Task: estimate the DFT (PBE) result for Th3P4-type Np3As4 (I-43d).
Answer: E_form -0.65 eV per atom

Task: estimate the the Bethe-Salpeter equation (on r²SCAN's bands) result for InSBr (P21/c).
Answer: E_b^BSE (lowest singlet exciton) 0.306 eV

Task: estimate the r²SCAN+rVV10 result for ScAl(SH)2S2 (P1).
Answer: calculated density 2.19 g/cm3, decomposition energy ΔE_d (compound minus competing phases) 35 meV/atom and cohesive energy 4.23 eV per atom

Q: What does hybrid DFT (HSE06) give for Nb4Te4I3Cl9 (P1)?
A: The calculated smallest direct band-gap energy E_g,dir is 1.75 eV.

Q: What does r²SCAN+rVV10, under hydrostatic pressure give for PdB2S4 (I4/m)?
A: The bulk modulus from hydrostatic compression is 53 GPa.

Task: estimate the DFT (PBE) result for Lu2BiO4I (R-3m).
Answer: calculated density 8.69 g/cm3 and cohesive energy 5.41 eV per atom

Q: What does DFT (PBE) give for Co3IrBe4 (Cmmm)?
A: The calculated density is 8.96 g/cm3, the decomposition energy ΔE_d (compound minus competing phases) is 15 meV/atom, the cohesive energy is 5.02 eV per atom and the N(E_F) is 0.83 per eV per atom.

Q: What does hybrid DFT (HSE06) give for Rb2Sr2Ir2O9 (P-3m1)?
A: The HSE06 band gap is 1.82 eV.